First-principles data

r²SCAN run on Al (Fm-3m), F-O pair (F off-centre on a vacant Al site and interstitial O), 108-site supercell, 3.21 Å apart, sharing no host neighbours, F beside 3 Al, O beside 3 Al finished: shortest O-Al distance = 1.79 Å
r²SCAN run on asymmetric 52.2° Σ75 (3 -4 0)/(2 -11 10) grain boundary of CsCl-type NiAl with interstitial oxygen, site ranked 2 of 141 from the most stable by a learned potential, 0.81 solute atoms per nm² (remark: may depend on the cell's size) finished: shortest O-Al distance = 1.83 Å, Voronoi volume of the O solute = 10.2 Å³
r²SCAN run on Ru2Al3 intermetallic (I4/mmm), O hopping between interstitial positions, at the highest saddle for diffusion within the (001) plane, O next to 4 Al and 2 Ru finished: shortest O-Al distance = 1.82 Å, shortest O-Ru distance = 2.19 Å, distance of O from the nearest ideal Al site = 1.56 Å, length of O's hop = 2.08 Å